Computed values

Within CCSD(T)//ωB97X-D3(BJ), the gas-phase proton-transfer reaction Ti(OH)Br$_{3}$ + H$_{2}$O → Ti(OH)$_{2}$Br$_{2}$ + HBr (remark: the same calculation in ωB97M-V missed its lab check on activation energies; its basis overbinds saddles with such heavy atoms, so the barrier is probably too low) is found to have an enthalpy barrier at 298 K with respect to the free reactants on the singlet potential energy surface of 38.8 kJ mol⁻¹.

the gas-phase proton-transfer reaction Hf(CH$_{3}$O)$_{4}$ + N$_{2}$H$_{4}$ → Hf(NH$_{2}$NH)(CH$_{3}$O)$_{3}$ + CH$_{3}$OH was studied in ωB97M-V//ωB97X-D3(BJ) (remark: this method missed its lab check on activation energies; the saddle lies below the separated products), where its enthalpy barrier at 298 K with respect to the free reactants on the singlet potential energy surface equals 0.8 kJ mol⁻¹.

the gas-phase ligand exchange W((CH3)3CN)2(N(CH3)2)2 + Si2H6 → WH((CH3)3CN)2(N(CH3)2) + CH3N(CH3)SiH2SiH3 was studied in r²SCAN-D4//ωB97X-D3(BJ) (remark: not checked against measurements), where its enthalpy barrier at 298 K with respect to the free reactants on the singlet potential energy surface equals 38.3 kJ mol⁻¹.

Within ωB97M-V//ωB97X-D3(BJ), the RuF4 + CH3F abstraction channel of the gas-phase RuF5 + CH3 reaction (remark: this method missed its lab check on activation energies) is found to have an activation enthalpy at 298 K (from separated reactants, quintet path) of -36.2 kJ/mol.

Within ωB97M-V//ωB97X-D3(BJ), the gas-phase ligand-exchange reaction Si(CH$_{3}$)$_{2}$(OCH$_{3}$)$_{2}$ + Al(CH$_{3}$)$_{3}$ → Si(CH$_{3}$)$_{3}$(OCH$_{3}$) + Al(CH$_{3}$O)(CH$_{3}$)$_{2}$ (remark: not checked against measurements) is found to have an enthalpy barrier at 298 K with respect to the free reactants on the singlet potential energy surface of 35.0 kJ mol⁻¹.

Within PW6B95-D3(BJ)//ωB97X-D3(BJ), the gas-phase ligand exchange via proton transfer In(CH$_{3}$)$_{3}$ + HN(CH$_{3}$)$_{2}$ → In(N(CH$_{3}$)$_{2}$)(CH$_{3}$)$_{2}$ + CH$_{4}$ (remark: the same calculation in ωB97M-V missed its lab check on activation energies) is found to have an enthalpy barrier at 298 K with respect to the free reactants on the singlet potential energy surface of 62.1 kJ mol⁻¹.

the gas-phase reaction Hf(CH3O)(MeCp)2(CH3) + SiH(NH2)3 → HfH(CH3O)(MeCp)(CH3) + Si(NH2)3(cyclo[C(CH3)CHCHCHCH]) (second reactant: a molecular model of a hydride on nitride; surface modeled: silicon nitride) was studied in ωB97M-V//ωB97X-D3(BJ) (remark: not checked against measurements; the saddle lies below the separated products; another of the model's groups binds in the highest saddle, which may lie too low), where its enthalpy barrier at 298 K with respect to the free reactants on the singlet potential energy surface equals 159.7 kJ mol⁻¹.

Within PBE0-D3(BJ)//ωB97X-D3(BJ), the gas-phase ligand-exchange reaction GeH(CH$_{3}$)$_{3}$ + Al(CH$_{3}$)$_{3}$ → Ge(CH$_{3}$)$_{4}$ + AlH(CH$_{3}$)$_{2}$ (remark: not checked against measurements) is found to have an enthalpy barrier at 298 K with respect to the free reactants on the singlet potential energy surface of 84.6 kJ mol⁻¹.